The etch step (*N)2(*NH)Si(OCH3) + HF(g) + H2O(g) → (*N)2SiF(OCH3)···*NH2 + H2O(g) (HF adding across the Si-N back bond (to *NH), with H2O as the proton's relay) on β-Si3N4(0001) with surface group densities of 6.0 nm⁻² for NH2 and 6.0 nm⁻² for NH (1.50 nm² surface cell) was studied in HSE06-D3(BJ)//r²SCAN+rVV10 (remark: r2SCAN+rVV10 missed its lab check on barriers), where its activation energy from the adsorbed state equals 1.24 eV, its transition-state energy minus the sum of the isolated reactant energies equals 0.01 eV, its reverse activation energy from an intermediate equals 0.41 eV and its ΔE_overall (maximum of later-state minus earlier-state energy, incl. desorption) equals 1.59 eV. Mo on Ga's site in α-Ga2O3 (R-3c) (charge +3, no free-carrier scattering, 1e20 defects/cm³) was studied in r²SCAN + T-matrix and Boltzmann transport (remark: this method missed its lab check on dopants that give free carriers; the change in the bonds probably reaches beyond the atoms calculated), where its average defect scattering rate of 1.5 THz phonons from mass contrast alone equals 0.038 ns⁻¹, its average defect scattering rate of 2 THz phonons from mass contrast alone equals 0.14 ns⁻¹, its average defect scattering rate of 3 THz phonons from mass contrast alone equals 1.4 ns⁻¹, its average defect scattering rate of 4 THz phonons from mass contrast alone equals 9.5 ns⁻¹, its average defect scattering rate of 6 THz phonons from mass contrast alone equals 9.3 ns⁻¹ and its average defect scattering rate of 8 THz phonons from mass contrast alone equals 11 ns⁻¹. NH(ads) on NiSi2(111) with Si termination was studied in optB88-vdW//rev-vdW-DF2 (remark: the same calculation in rev-vdW-DF2 missed its lab check), where its formation energy with NH3(g) and H2(g) as reference states equals 0.28 eV. Within ωB97M-V//ωB97X-D3(BJ), gaseous As(CF3)2 (name: bis(trifluoromethyl)arsenic) (remark: not checked against measurements) is found to have an IE_v of 10.14 eV, an adiabatic ionization energy (rearranged cation) of 8.94 eV, a vertical EA of 2.36 eV, an EA (adiabatic) of 2.59 eV and a negative-ion vertical detachment energy of 2.77 eV.